WMoCSi [#25]
functional: DFT-PBE
average volume per atom: 13 Å³/atom

SiCO4 [#5]
functional: DFT-PBE
average volume per atom: 11 Å³/atom